We ran HSE06 on Pt on Ga's site in zinc-blende GaAs [F-43m] (in its lowest form at each charge) (remark: the spin is unsure) and found that its (+1/0) charge transition level above the VBM at -1.5% hydrostatic volume change is 0.204 eV, its (+1/0) charge transition level above the VBM at +1.5% hydrostatic volume change is 0.193 eV, its (+1/0) transition level above the valence band maximum under -2% biaxial (001) in-plane strain, for the lowest-energy orientation is 0.395 eV, its (+1/0) transition level above the valence band maximum under +2% biaxial (001) in-plane strain, for the lowest-energy orientation is 0.173 eV and its thermodynamic transition level (+1/0) relative to the valence band maximum, uniaxial stress along [110] giving -1% strain, energetically preferred orientation is 0.204 eV.